At the transition-state theory on rev-vdW-DF2//r2SCAN+rVV10 level, the reaction O-H* + Zr(NMe2)4 → O-Zr(NMe2)3* + HNMe2 (Zr(NMe2)4 = tetrakis(dimethylamido)zirconium) at a full inhibitor layer of bis(dimethylamino)dimethylsilane (bound by SiMe2(NMe2)2 + H* → SiC4H12N* + C2H7N; 2.1 per nm²) on amorphous SiO2 with 4.1 OH/nm² (at a gas pressure of 10 Pa, in a 1.45 nm² simulation cell) (remark: not checked against measurements; one patch of a glass that a learned potential made; the slab has a lower form; with estimated vibrations) shows a log10 of the net rate per site in s⁻¹ at 150 °C, for this reaction in the absence of competing ones of -6.5, a log10 of the net rate per site in s⁻¹ at 250 °C, for this reaction in the absence of competing ones of -6.3 and a log10 of the net rate per site in s⁻¹ at 350 °C, for this reaction in the absence of competing ones of -6.1. At the transition-state theory on ωB97M-V//r2SCAN+rVV10 level, the reaction Ru(tmm)(CO)3 → Ru(tmm)(CO)2* + CO (Ru(tmm)(CO)3 = tricarbonyl(trimethylenemethane)ruthenium) at a full inhibitor layer of butylphosphonic acid (bound by BuPO3H2 + OH* → PC4H10O3* + H2O; 5.4 per nm²) on amorphous Al2O3 with 7.2 OH per nm² (1.11 nm² cell, gas at 10 Pa) (remark: not checked against measurements; a structure isn't fully relaxed; a surface atom is drawn up, over an unknown barrier; from a constrained structure, not a true saddle; one patch of a glass that a learned potential made; the final products' energy is unknown; the reference layer relaxed to a lower form; the slab has a lower form; with estimated vibrations) shows a log10 of the net rate per site in s⁻¹ at 150 °C, for this reaction in the absence of competing ones of -177.4, a log10 of the net rate per site in s⁻¹ at 250 °C, for this reaction in the absence of competing ones of -143.6 and a log10 of the net rate per site in s⁻¹ at 350 °C, for this reaction in the absence of competing ones of -120.6. According to transition-state theory on rev-vdW-DF2//r2SCAN+rVV10, the reaction ZnEt2 → ZnEt* + Et* (ZnEt2 = diethylzinc) at a full inhibitor layer of (dimethylamino)trimethylsilane (bound by SiMe3(NMe2) → SiC5H14N* + ½ H2; 2.0 per nm²), less one molecule per cell, on bare Mo(110) surface (at a gas pressure of 10 Pa, in a 1.54 nm² simulation cell) (remark: not checked against measurements; from a constrained structure, not a true saddle; with estimated vibrations) has a log10 of the net rate per site in s⁻¹ at 150 °C, for this reaction in the absence of competing ones of 4.4, a log10 of the net rate per site in s⁻¹ at 250 °C, for this reaction in the absence of competing ones of 4.3 and a log10 of the net rate per site in s⁻¹ at 350 °C, for this reaction in the absence of competing ones of 4.3. According to transition-state theory on HSE06-D3(BJ)//r2SCAN+rVV10, the reaction [C2H3O2]* + HfCp2Me2 → Me* + [C2H3O2]Hf(C5H5)2Me (HfCp2Me2 = bis(cyclopentadienyl)dimethylhafnium) at a full inhibitor layer of acetic acid (bound by AcOH + NH2* → C2H3O2* + NH3; 4.3 per nm²) on amorphous Si3N4 surface with 4.3 NH2 nm⁻² and 4.3 NH nm⁻² (at a gas pressure of 10 Pa, in a 1.16 nm² simulation cell) (remark: not checked against measurements; from a constrained structure, not a true saddle; its edge-sharing tetrahedra may be unusually reactive; one patch of a glass that a learned potential made; other bonds change too; the slab has a lower form; the true top may be higher; with estimated vibrations) has a log10 of the net rate per site in s⁻¹ at 150 °C, for this reaction in the absence of competing ones of -24.8, a log10 of the net rate per site in s⁻¹ at 250 °C, for this reaction in the absence of competing ones of -20.6 and a log10 of the net rate per site in s⁻¹ at 350 °C, for this reaction in the absence of competing ones of -17.8. According to transition-state theory on rev-vdW-DF2//r2SCAN+rVV10, the reaction CoCp(CO)2 → Co(C5H5)(CO)* + CO* (CoCp(CO)2 = dicarbonyl(cyclopentadienyl)cobalt) at a full inhibitor layer of aniline (bound by aniline → C6H6N* + ½ H2; 1.9 per nm²), less one molecule per cell, on bare Ru(0001) (1.57 nm² cell, gas at 10 Pa) (remark: not checked against measurements; the product can fall back, so it assumes a further step that takes 1 s; with estimated vibrations) has a log10 of the net rate per site in s⁻¹ at 150 °C, for this reaction in the absence of competing ones of 3.9, a log10 of the net rate per site in s⁻¹ at 250 °C, for this reaction in the absence of competing ones of 3.3 and a log10 of the net rate per site in s⁻¹ at 350 °C, for this reaction in the absence of competing ones of 2.8. At the transition-state theory on rev-vdW-DF2//r2SCAN+rVV10 level, the reaction Ru(tmm)(CO)3 → Ru(tmm)(CO)2* + CO* (Ru(tmm)(CO)3 = tricarbonyl(trimethylenemethane)ruthenium) at a full inhibitor layer of hexanethiol (bound by HexSH → C6H13S* + ½ H2; 5.6 per nm²) on bare TiN(100) (1.78 nm² cell, gas at 10 Pa) (remark: not checked against measurements; from a constrained structure, not a true saddle; its electronic state is in doubt; other bonds change too; the final products' energy is unknown; with estimated vibrations) shows a log10 of the net rate per site in s⁻¹ at 150 °C, for this reaction in the absence of competing ones of -87.1, a log10 of the net rate per site in s⁻¹ at 250 °C, for this reaction in the absence of competing ones of -70.9 and a log10 of the net rate per site in s⁻¹ at 350 °C, for this reaction in the absence of competing ones of -59.9. At the transition-state theory on rev-vdW-DF2//r2SCAN+rVV10 level, the reaction O-H* + HfCl4 → O-HfCl3* + HCl at a full inhibitor layer of trimethoxy(propyl)silane (bound by Si(nPr)(OMe)3 + H* → SiC5H13O2* + CH4O; 2.0 per nm²), less one molecule per cell, on amorphous TiO2 with 4.1 OH per nm² (1.46 nm² cell, gas at 10 Pa) (remark: not checked against measurements; an unconfirmed saddle; one patch of a glass that a learned potential made; with estimated vibrations) shows a log10 of the net rate per site in s⁻¹ at 150 °C, for this reaction in the absence of competing ones of 4.0, a log10 of the net rate per site in s⁻¹ at 250 °C, for this reaction in the absence of competing ones of 4.1 and a log10 of the net rate per site in s⁻¹ at 350 °C, for this reaction in the absence of competing ones of 4.1. At the transition-state theory on ωB97M-V//r2SCAN+rVV10 level, the reaction O-H* + HfCl4 → O-HfCl3* + HCl at a full inhibitor layer of pyrrole (bound by pyrrole + OH* → C4H4N* + H2O; 3.3 per nm²) on amorphous HfO2 with 6.7 OH/nm² (at a gas pressure of 10 Pa, in a 1.19 nm² simulation cell) (remark: not checked against measurements; from a constrained structure, not a true saddle; one patch of a glass that a learned potential made; the true top may be higher; with estimated vibrations) shows a log10 of the net rate per site in s⁻¹ at 150 °C, for this reaction in the absence of competing ones of -0.9, a log10 of the net rate per site in s⁻¹ at 250 °C, for this reaction in the absence of competing ones of -0.9 and a log10 of the net rate per site in s⁻¹ at 350 °C, for this reaction in the absence of competing ones of -1.0. According to transition-state theory on rev-vdW-DF2//r2SCAN+rVV10, the reaction [CH2O]* + Hf(NEtMe)4 → NEtMe* + [CH2O]Hf(NEtMe)3* (Hf(NEtMe)4 = tetrakis(ethylmethylamido)hafnium) at a full inhibitor layer of trimethoxy(propyl)silane (bound by Si(nPr)(OMe)3 → SiC5H13O2* + CH2O* + ½ H2; 2.0 per nm²) on bare W(110) surface (at a gas pressure of 10 Pa, in a 1.48 nm² simulation cell) (remark: not checked against measurements; other bonds change too; the product can fall back, so it assumes a further step that takes 1 s; with estimated vibrations) has a log10 of the net rate per site in s⁻¹ at 150 °C, for this reaction in the absence of competing ones of -24.8, a log10 of the net rate per site in s⁻¹ at 250 °C, for this reaction in the absence of competing ones of -23.1 and a log10 of the net rate per site in s⁻¹ at 350 °C, for this reaction in the absence of competing ones of -22.6.